Compound  Method  Remark  Work of separation [J/m²]
ZrAl3(001)/BeTe(100)  r²SCAN+rVV10  this method failed a lab check: work of separation  1.78